{"formula": "amorphous In-Zn-O with In:Zn = 1:1", "case": "Zn atom (bonded to 4 O; 3.47 Å from the defect) at an O vacancy holding one H (charge +1; as H on metal; the missing O was bonded to 3 In and 1 Zn; nearest metals In at 2.0 Å, In at 2.3 Å, In at 2.5 Å, Zn at 2.6 Å and Zn at 2.6 Å)", "xc": "LAK on r²SCAN geometries", "remark": "such values missed their lab check; a learned potential made the glass", "⁶⁷Zn quadrupole coupling C_Q (eQV_zz/h) [MHz]": 22.5}
{"formula": "non-crystalline In–Ga–Zn oxide with [In]:[Ga]:[Zn] = 5:1:3", "case": "Zn atom (bonded to 4 O; 2.55 Å from the defect) at interstitial H (charge +1; as a hydroxyl; nearest metals Zn at 2.3 Å, Zn at 2.6 Å, In at 2.6 Å, In at 2.6 Å and Ga at 2.8 Å)", "xc": "HSE06 on r²SCAN geometries", "remark": "such values missed their lab check; a learned potential made the glass", "⁶⁷Zn quadrupole coupling C_Q (eQV_zz/h) [MHz]": -21.5}
{"formula": "amorphous InGaZnO4 of low density (5.24 g/cm³)", "case": "Zn atom (bonded to 4 O; to 5 O without the defect; 3.73 Å from the defect) at an O vacancy holding two H (charge +2; as one H on metal and a hydroxyl; the missing O was bonded to 2 In and 1 Ga; nearest metals Ga at 1.8 Å, In at 2.3 Å, In at 2.4 Å, Ga at 3.2 Å and In at 3.4 Å)", "xc": "HSE06 on r²SCAN geometries", "remark": "such values missed their lab check; a learned potential made the glass", "⁶⁷Zn quadrupole coupling C_Q (eQV_zz/h) [MHz]": 16.8}
{"formula": "non-crystalline In–Ga–Zn oxide with [In]:[Ga]:[Zn] = 1:3:2", "case": "Zn atom (bonded to 4 O; 3.67 Å from the defect) at an O vacancy (charge +2; the missing O was bonded to 2 In and 2 Zn; nearest metals In at 2.0 Å, In at 2.2 Å, Zn at 2.7 Å, Zn at 3.2 Å and Zn at 3.7 Å)", "xc": "LAK on r²SCAN geometries", "remark": "such values missed their lab check; a learned potential made the glass", "⁶⁷Zn quadrupole coupling C_Q (eQV_zz/h) [MHz]": 33.1}
{"formula": "amorphous In-Zn oxide (In:Zn = 1:3)", "case": "Zn atom (bonded to 4 O; 2.68 Å from the defect) (the higher in coupling of 2 such) at interstitial H (charge +1; as a hydroxyl; nearest metals Zn at 2.5 Å, Zn at 2.5 Å, Zn at 2.5 Å, Zn at 2.6 Å and Zn at 2.7 Å)", "xc": "LAK on r²SCAN geometries", "remark": "such values missed their lab check; a learned potential made the glass", "⁶⁷Zn quadrupole coupling C_Q (eQV_zz/h) [MHz]": 20.3}
{"formula": "amorphous In-Ga-Zn oxide (In:Ga:Zn = 5:1:6)", "case": "Zn atom (bonded to 4 O; 3.96 Å from the defect) at interstitial H (charge -1; as H on metal; nearest metals Ga at 1.6 Å, Ga at 2.4 Å, Zn at 2.4 Å, Zn at 2.9 Å and In at 3.2 Å)", "xc": "DFT (r2SCAN)", "remark": "such values missed their lab check; a learned potential made the glass; usually not the lowest form at this charge", "⁶⁷Zn quadrupole coupling C_Q (eQV_zz/h) [MHz]": 12.7, "electric-field-gradient (EFG) asymmetry η": 0.55}
{"formula": "amorphous Ga-Zn-O with Ga:Zn = 5:1", "case": "Zn atom (bonded to 5 O; 3.85 Å from the defect) at an O vacancy (charge +2; the missing O was bonded to 3 Ga; nearest metals Ga at 2.3 Å, Ga at 2.3 Å, Ga at 2.6 Å, Ga at 2.8 Å and Ga at 3.5 Å)", "xc": "HSE06 on r²SCAN geometries", "remark": "such values missed their lab check; a learned potential made the glass", "⁶⁷Zn quadrupole coupling C_Q (eQV_zz/h) [MHz]": -14.9}
{"formula": "amorphous In-Zn oxide (In:Zn = 1:2)", "case": "Zn atom (neighbours O at 1.85, 1.98 and 2.03 Å; H at 1.69 Å; nearest metal Zn at 2.83 Å; 1.69 Å from the defect) at an O vacancy holding two H (charge +2; as one H on metal and a hydroxyl; the missing O was bonded to 2 In and 2 Zn; nearest metals Zn at 2.0 Å, In at 2.1 Å, In at 2.6 Å, Zn at 3.0 Å and Zn at 3.0 Å)", "xc": "LAK on r²SCAN geometries", "remark": "such values missed their lab check; a learned potential made the glass", "⁶⁷Zn quadrupole coupling C_Q (eQV_zz/h) [MHz]": -21.0, "electric-field-gradient (EFG) asymmetry η": 0.78}
{"formula": "amorphous In-Zn-O with In:Zn = 1:5", "case": "Zn atom (bonded to 4 O; to 5 O without the defect; 3.17 Å from the defect) at interstitial H (charge -1; as a hydroxyl; nearest metals Zn at 2.4 Å, Zn at 2.5 Å, Zn at 2.5 Å, Zn at 2.6 Å and Zn at 2.7 Å)", "xc": "HSE06 on r²SCAN geometries", "remark": "such values missed their lab check; a learned potential made the glass; metals trap two of the electrons, and in HSE06 such forms are almost never as stable as charge +1; includes a lasting rearrangement of the glass", "⁶⁷Zn quadrupole coupling C_Q (eQV_zz/h) [MHz]": 19.1}
{"formula": "amorphous In-Ga-Zn oxide (In:Ga:Zn = 3:1:2)", "case": "Zn atom (bonded to 4 O at 1.87 to 2.08 Å), defect-free, quenched sample 4", "xc": "LAK on r²SCAN geometries", "remark": "such values missed their lab check; a learned potential made the glass", "⁶⁷Zn quadrupole coupling C_Q (eQV_zz/h) [MHz]": 22.0}
{"formula": "amorphous Ga-Zn oxide (Ga:Zn = 1:1)", "case": "Zn atom (bonded to 4 O at 1.89 to 2.12 Å), defect-free, quenched sample 2", "xc": "LAK on r²SCAN geometries", "remark": "such values missed their lab check; a learned potential made the glass", "⁶⁷Zn quadrupole coupling C_Q (eQV_zz/h) [MHz]": -17.7}
{"formula": "non-crystalline In–Ga–Zn oxide with [In]:[Ga]:[Zn] = 1:1:2", "case": "Zn atom (bonded to 3 O; 3.09 Å from the defect) at an O vacancy holding one H (charge -1; as H on metal; the missing O was bonded to 1 In, 1 Ga and 2 Zn; nearest metals Zn at 2.1 Å, In at 2.3 Å, Zn at 2.3 Å, Ga at 2.5 Å and Ga at 3.4 Å)", "xc": "HSE06 on r²SCAN geometries", "remark": "such values missed their lab check; a learned potential made the glass; metals trap two of the electrons, and in HSE06 such forms are almost never as stable as charge +1; includes a lasting rearrangement of the glass", "⁶⁷Zn quadrupole coupling C_Q (eQV_zz/h) [MHz]": 53.8}